compound & symmetry & case & method & remark & result \\
\hline
monoclinic In$_{6}$Se$_{3}$S$_{2}$ & C2/m, no. 12 & neutral v$_{\mathrm{Se}}$ center (6-fold site), supercell size: 33 atoms & HSE06 hybrid DFT & - & electronic density of states near the Fermi level (within about 0.4 eV) 0.266 states/eV per atom \\
rhombohedral Sc$_{4}$Pd$_{2}$AgIn & R$\bar{3}$m, no. 166 & - & HSE06 hybrid DFT & - & electronic density of states near the Fermi level (within about 0.4 eV) 0.519 states/eV per atom \\
rhombohedral Pd$_{3}$NiSe$_{6}$ & R3, no. 146 & - & optB88-vdW & doubtful & electronic density of states near the Fermi level (within about 0.4 eV) 0.520 states/eV per atom \\
tetragonal LaCu$_{2}$Zn$_{4}$ & I4/mmm, no. 139 & Ca$_{\mathrm{La}}$ center, sublattice concentration 1/4 & r2SCAN+SOC & - & electronic density of states near the Fermi level (within about 0.4 eV) 0.286 states/eV per atom \\
cubic NpAl$_{2}$ & Fd$\bar{3}$m, no. 227 & neutral N$_{\mathrm{i}}$ center, supercell size: 24 atoms & TASK & doubtful: the cells may be in different spin or electronic states, so their differences needn't come from the stated change & electronic density of states near the Fermi level (within about 0.4 eV) 0.977 states/eV per atom; spin polarisation of the electronic states near the Fermi level 52.09 %; net spin magnetisation per cell 30.88 μB; largest local magnetic moment (spin contribution) 3.924 μB \\
monoclinic Sn$_{2}$Mo$_{2}$S$_{7}$Te & Cm, no. 8 & - & HSE06 hybrid DFT & - & electronic density of states near the Fermi level (within about 0.4 eV) 0.202 states/eV per atom \\
hexagonal HfZrCS & P$\bar{6}$m2, no. 187 & F$_{\mathrm{C}}$ center, sublattice concentration 1/8 & vdW-DF-cx & - & electronic density of states near the Fermi level (within about 0.4 eV) 0.306 states/eV per atom \\
orthorhombic InGa$_{2}$NAs$_{2}$ & Imm2, no. 44 & Si$_{\mathrm{Ga}}$ center (next to 4 As), x_Si = 25% & DFT-LDA & - & electronic density of states near the Fermi level (within about 0.4 eV) 0.189 states/eV per atom \\